Calculated properties

Ir$_{5}$VW$_{4}$ (P4/mmm) by r²SCAN -> electrons per atom (filled shells, V 3d) 3.8, band centre from the Fermi level (filled shells, V 3d) -2.09 eV, electrons per atom (filled shells, W 5d) 4.9, band centre from the Fermi level (filled shells, W 5d) -3.33 eV, electrons per atom (filled shells, Ir 5d) 7.9, band centre from the Fermi level (filled shells, Ir 5d) -3.70 eV
Sn2SeS3 (Pmn21) by r2SCAN+rVV10 -> electrons per atom (filled shells, Sn 5s) 1.2, band centre from the valence band top (filled shells, Sn 5s) -7.63 eV, electrons per atom (filled shells, Sn 5p) 2.0, electrons per atom (filled shells, Se 4p) 4.4, band centre from the valence band top (filled shells, Se 4p) -1.84 eV, electrons per atom (filled shells, S 3p) 4.5
Cu$_{2}$K$_{6}$O$_{5}$ (C2/m) by r2SCAN+U -> electrons per atom (filled shells, K 3p) 5.9, band centre from the valence band top (filled shells, K 3p) -13.54 eV, electrons per atom (filled shells, Cu 3d) 9.2, band centre from the valence band top (filled shells, Cu 3d) -3.72 eV, electrons per atom (filled shells, O 2p) 5.3, band centre from the valence band top (filled shells, O 2p) -1.76 eV
C$_{2}$HgLa$_{2}$ (C2/c) by r²SCAN -> electrons per atom (filled shells, La 5d) 2.1, band centre from the Fermi level (filled shells, La 5d) -2.52 eV, electrons per atom (filled shells, La 4f) 0.2, band centre from the Fermi level (filled shells, La 4f) -2.23 eV, electrons per atom (filled shells, Hg 5d) 9.9, band centre from the Fermi level (filled shells, Hg 5d) -7.64 eV
In$_{5}$Zr (Cm) by r²SCAN -> electrons per atom (filled shells, Zr 4d) 3.2, band centre from the Fermi level (filled shells, Zr 4d) -1.66 eV, electrons per atom (filled shells, In 5s) 1.2, band centre from the Fermi level (filled shells, In 5s) -5.19 eV, electrons per atom (filled shells, In 5p) 1.9, band centre from the Fermi level (filled shells, In 5p) -3.52 eV
C$_{11}$H$_{11}$NO$_{5}$Zn (P2$_{1}$) by r2SCAN+rVV10 -> electrons per atom (filled shells, C 2p) 2.7, band centre from the valence band top (filled shells, C 2p) -4.51 eV, electrons per atom (filled shells, O 2p) 4.8, band centre from the valence band top (filled shells, O 2p) -3.07 eV
defect chalcopyrite Al$_{2}$HgS$_{4}$ by r²SCAN -> electrons per atom (filled shells, Hg 5d) 9.9, band centre from the valence band top (filled shells, Hg 5d) -5.79 eV, electrons per atom (filled shells, Al 3p) 1.6, electrons per atom (filled shells, S 3p) 4.8, band centre from the valence band top (filled shells, S 3p) -1.96 eV
AlSbSn$_{2}$V$_{12}$ (Pmmm) by r²SCAN -> electrons per atom (filled shells, Sn 5p) 3.2, band centre from the Fermi level (filled shells, Sn 5p) -3.37 eV, electrons per atom (filled shells, Sb 5s) 1.4, band centre from the Fermi level (filled shells, Sb 5s) -10.86 eV, electrons per atom (filled shells, Sb 5p) 3.7, band centre from the Fermi level (filled shells, Sb 5p) -4.38 eV
AsCa$_{2}$Ga$_{3}$Pt$_{4}$ (P$\bar{4}$m2) by r²SCAN -> electrons per atom (filled shells, Pt 5d) 9.0, band centre from the Fermi level (filled shells, Pt 5d) -3.78 eV, electrons per atom (filled shells, Ga 4s) 1.3, band centre from the Fermi level (filled shells, Ga 4s) -6.95 eV, electrons per atom (filled shells, Ga 4p) 2.3, band centre from the Fermi level (filled shells, Ga 4p) -3.63 eV
B$_{2}$BaO$_{6}$Rh (R$\bar{3}$) by r²SCAN -> electrons per atom (filled shells, O 2p) 5.0, band centre from the valence band top (filled shells, O 2p) -3.81 eV
BFKO$_{4}$P (Cc) by r²SCAN -> electrons per atom (filled shells, K 3p) 6.0, band centre from the valence band top (filled shells, K 3p) -10.35 eV, electrons per atom (filled shells, B 2p) 1.0, band centre from the valence band top (filled shells, B 2p) -6.38 eV, electrons per atom (filled shells, P 3p) 1.1, band centre from the valence band top (filled shells, P 3p) -5.21 eV
Ag$_{3}$CaZn$_{2}$ (P6$_{3}$/mmc) by r²SCAN -> electrons per atom (filled shells, Ag 4d) 9.9, band centre from the Fermi level (filled shells, Ag 4d) -5.13 eV, electrons per atom (filled shells, Zn 3d) 10, band centre from the Fermi level (filled shells, Zn 3d) -7.55 eV
Ga$_{6}$Yb (P4/nbm) by r²SCAN -> electrons per atom (filled shells, Ga 4p) 2.0, band centre from the Fermi level (filled shells, Ga 4p) -3.73 eV
Fe$_{4}$O$_{12}$P$_{3}$ (C2/c) by r2SCAN+U -> electrons per atom (filled shells, Fe 3d) 6.0, band centre from the valence band top (filled shells, Fe 3d) -4.83 eV, electrons per atom (filled shells, P 3p) 1.0, band centre from the valence band top (filled shells, P 3p) -7.10 eV, electrons per atom (filled shells, O 2p) 5.1, band centre from the valence band top (filled shells, O 2p) -4.91 eV
AgLaPdSn$_{2}$ (I$\bar{4}$m2) by r²SCAN -> electrons per atom (filled shells, Ag 4d) 9.8, band centre from the Fermi level (filled shells, Ag 4d) -5.35 eV, electrons per atom (filled shells, Sn 5s) 1.4, band centre from the Fermi level (filled shells, Sn 5s) -7.77 eV, electrons per atom (filled shells, Sn 5p) 2.9, band centre from the Fermi level (filled shells, Sn 5p) -2.76 eV
C$_{5}$H$_{6}$MnN$_{8}$ (Fdd2) by r2SCAN+rVV10 -> electrons per atom (filled shells, Mn 3d) 5.2, band centre from the valence band top (filled shells, Mn 3d) -2.14 eV, electrons per atom (filled shells, C 2p) 2.5, band centre from the valence band top (filled shells, C 2p) -6.37 eV, electrons per atom (filled shells, N 2p) 3.2, band centre from the valence band top (filled shells, N 2p) -5.62 eV